First-principles data

harmonic transition-state theory on rev-vdW-DF2 run on I2* → 2 I* on the Si-terminated (111) surface of CoSi2 (remark: this method missed its lab check on barriers; the path may rise further; only an estimate, as no saddle converged) finished: lg(k_fwd/s⁻¹) at 200 °C = 12.2, lg(k_fwd/s⁻¹) at 300 °C = 12.2, lg(k_fwd/s⁻¹) at 400 °C = 12.2, log10 of the backward rate constant in site⁻¹ s⁻¹ at 300 °C and unit coverages = -2.6, log10 of the reaction probability per incident gas molecule at 300 °C = 0.0